First-principles data

According to vdW-DF2, intermetallic Hf₂PdNi₃Al₂ (space group P3m1) (-0.5% [112̄0] uniaxial strain) has a density of states N(E) averaged over approximately EF ± 0.2 eV of 0.614 states/eV per atom.
According to PET-OMat-S (machine-learned potential), V₂Cr₄C₃N₃ (space group P3m1) has an E_form of -0.49 eV atom⁻¹.
According to PBEsol, orthorhombic ZnGeN2 (space group Pna21) (+0.75% uniaxial strain along [100]) has a conduction-band effective mass of 0.18 mₑ.
According to TASK, rock salt YAs has a density of states N(E) averaged over approximately EF ± 0.2 eV of 0.028 states/eV per atom.
At the PBEsol level, the lead zirconium oxide Pb₂Zr₃O₈ (space group C2/m) ((010) biaxial strain, ε = +0.5%) shows a strain energy per atom of 0.286 meV per atom and an average in-plane stress (σxx + σyy)/2 (tensile > 0) of 0.659 GPa.
At the PBEsol level, RbCaSbCl6 (space group P312) (remark: without LO-TO splitting) shows an ω_max(Γ) of 256 1/cm.
According to HSE06, Sr₂SiO₄ (space group I4/mmm) has a calculated minimum vertical band gap of 6.238 eV.
According to PBEsol, the plutonium fluoride PuF₃ (space group P6₃/mmc) (+0.8% [112̄0] uniaxial strain) has a maximum atom-resolved spin moment of 4.410 μ_B, a strain energy per atom of 0.327 meV per atom and a σ_uniaxial (tensile > 0) of 0.950 GPa.
According to PET-OMat-S (machine-learned potential), intermetallic MnFe₂CoNi (space group P4mm) has a V/N of 11.2 A^3/atom.
According to MACE-MPA-0 (machine-learned potential), intermetallic Co₁₀Au₂In₃Bi (space group Pmmm) has a GH of 54.42 GPa, a Hill Young's modulus EH of 145.2 GPa, a VRH Poisson's ratio of 0.334, a longitudinal sound speed in the polycrystalline material of 4.429 km s⁻¹, an aggregate shear-wave velocity VS of 2.210 km s⁻¹ and a Debye temperature ΘD from the average sound velocity of 304.1 K.
According to PBEsol, intermetallic Ti₃IrCo₂ (space group P3̄m1) has a density of states N(E) averaged over approximately EF ± 0.4 eV of 1.006 states/eV per atom, a spin polarisation near the Fermi level of 9.92 % and a maximum atom-resolved spin moment of 1.152 μ_B.
At the PBEsol level, the cobalt iron bismuth oxide CoFeBi₂O₈ (space group Cmmm) shows a magnetic moment of 0.35 μB/atom.
According to HSE06, intermetallic LaNi₄Ag (space group F4̄3m) has a wavenumber of the lowest-lying optical phonon at the Brillouin zone centre (negative if imaginary) of 109.2 1/cm.
At the r2SCAN+D3(BJ) level, N (space group P6₃/mmc) (at p = 1.5 GPa) shows a V/N of 16.6 A^3/atom.
According to HSE06@PBE, the barium aluminum zirconium oxide BaAl₂ZrO₆ (space group I4̄2m) has a calculated bandgap of 4.75 eV.
According to TASK, Pb₄SnSe₂Te₃ (space group R3m) has a calculated minimum vertical band gap of 1.097 eV.
At the SevenNet-l3i5 (machine-learned potential) level, SrCuTeO₆ (space group P3̄1m) shows a GH of 20.36 GPa, a Hill Young's modulus EH of 54.77 GPa, a maximum phonon frequency at Γ (simulation cell) of 599.7 1/cm, a total energy with respect to the P312-ordered phase of 222.7 meV per atom, a VRH Poisson's ratio of 0.345 and a longitudinal sound speed in the polycrystalline material of 4.244 km s⁻¹.
At the r2SCAN+SOC level, RhHf (space group Pm-3m) shows a calculated bandgap of 0.00 eV. As measured, RhHf (phase not stated) has a band gap of 0 eV (a metal, no gap).
At the PBEsol level, BaAu2O2 (space group I41/amd) shows a conduction-band effective mass of 0.32 mₑ.
According to PBEsol, YRh₂B₂C (space group I4/mmm) has a V/N of 12.0 A^3/atom.
According to PET-OMat-S (machine-learned potential), intermetallic Nb₂WCo₄Ag (space group Pmmm) (remark: without LO-TO splitting) has an ω_max(Γ) of 228 1/cm.
According to PBEsol, Sc2CdGa2 (space group P4/mbm) has a bulk elastic modulus of 83 GPa.
At the SOGGA level, Cu₂C₃S₃ (space group P1̄) (at p = 9 GPa) shows a density of states N(E) averaged over approximately EF ± 0.4 eV of 0.273 states/eV per atom.
At the rVV10 level, C₆H₁₄O₅ (space group C2) (at p = 3 GPa) (remark: doubtful) shows a direction-averaged hole mass mh (harmonic mean) of 2.194 mₑ.
According to SevenNet-l3i5 (machine-learned potential), intermetallic Rh₂₁CoPt₂ (space group Immm) has a wavenumber of the lowest-lying optical phonon at the Brillouin zone centre (negative if imaginary) of 72.59 1/cm.
At the PBEsol level, Cd2Mg5S4Se3 (space group R3m) shows a conduction-band effective mass of 0.21 mₑ.
At the PET-MAD-S 1.6 (machine-learned potential) level, Pb₅Ge₄Si₇ (space group Pm) shows a wavenumber of the lowest-lying optical phonon at the Brillouin zone centre (negative if imaginary) of 27.34 1/cm.
At the r2SCAN level, GaSeTe (space group P1) (remark: without LO-TO splitting) shows an ω_max(Γ) of 244 1/cm.
According to MACE-MPA-0 (machine-learned potential), Cd₄Sn₂SeTe₅ (space group P3m1) has an E_form of -0.34 eV atom⁻¹.
According to r2SCAN, Sr₂CN₂F₂ (space group P3̄m1) (remark: doubtful) has a direction-averaged hole mass mh (harmonic mean) of 6.356 mₑ.
At the PBEsol level, the tantalum arsenide TaAs₂ (space group C2/m) (+3% [010] uniaxial strain) shows a strain energy per atom of 9.321 meV per atom and a σ_uniaxial (tensile > 0) of 5.491 GPa.
According to AM05, intermetallic MoRu₂Ni (space group P4/mmm) (+0.8% [100] uniaxial strain) has a density of states N(E) averaged over approximately EF ± 0.2 eV of 0.682 states/eV per atom, a ⟨vF⟩ of 4.510 10⁵ m/s, a strain energy per atom of 0.847 meV per atom and a σ_uniaxial (tensile > 0) of 2.647 GPa.